the N-decorated Σ9 (114)[1-10] symmetric tilt grain boundary in fcc Rh (with 0.82 solute atoms per square nanometre) was studied in GGA-PBEsol (remark: the same calculation in r2SCAN missed its lab check), where its solute segregation energy from its most stable site in bulk Rh to the most favourable segregation site (negative for exothermic segregation) equals -1.08 eV.